Computed values

Calculations on Y4Co2InGa3 (space group Cm) with PBEsol yield a calculated band gap of 0.00 eV.
With HSE06, we obtain for KLiCdSe2 (space group C2/m) a density of 3.718 g/cm³, an average nearest-neighbor distance of 2.732 Å, an a of 13.87 Å, a b-axis length of 4.380 Å, a c-axis lattice parameter of 9.423 Å and a β angle of the conventional unit cell of 98.94 °.
With r2SCAN, we obtain for BaIr2Cd5 (space group Immm) a DOS near EF (about ±0.2 eV) of 0.432 states/eV per atom.
Calculations on CaMgCd2Al2 (space group P-3m1) (on the lattice of CaMgZn2Al2) with r2SCAN yield an average nearest-neighbor distance of 2.724 Å and an average of the 3 shortest interatomic distances from the Cd site of 2.545 Å.
With r2SCAN, we obtain for Ni5Co2Sn (space group I4/mmm) a volume per atom of 11.6 A^3/atom.
With rMS-RPBEl, we obtain for Mg2SiO4 (space group P-3m1) (-1.6% biaxial strain in the (0001) plane) a calculated smallest valence-to-conduction band gap at the same k-point of 5.261 eV. When unstrained Mg2SiO4 (forsterite, Pnma) is measured, the band gap is 8.4 eV (single crystal).
With CHGNet 0.3.0 (machine-learned potential), we obtain for Fe3CoMn2 (space group C2/m) (-0.8% biaxial strain in the (001) plane) a volume per atom of 10.5 A^3/atom.
With r2SCAN, we obtain for TiNbMo2O6 (space group R3) (at 2.5 GPa) an a of 4.960 Å, a c-axis lattice parameter of 15.44 Å, a density of 6.491 g/cm³, an average nearest-neighbor distance of 2.021 Å, a shortest Ti–neighbor distance in the first coordination shell of 1.950 Å and a longest Ti–X distance (X = first-shell neighbor) of 2.079 Å.
Calculations on Fe3CoPdNi (space group P4mm) with PBEsol yield a ΔHf of 0.06 eV/atom.
Calculations on MgV3N (space group Pm-3m) with PET-OMat-S (machine-learned potential) (remark: without LO-TO splitting) yield an ω_max(Γ) of 654 cm-1.
With evGW0@r2SCAN, we obtain for Ge3Cl8 (space group F-43c) (at 6 GPa) a calculated smallest valence-to-conduction band gap at the same k-point of 6.731 eV.
With r2SCANh, we obtain for Ag2CoSnS4 (space group I-4) (remark: doubtful) a calculated band gap of 1.55 eV.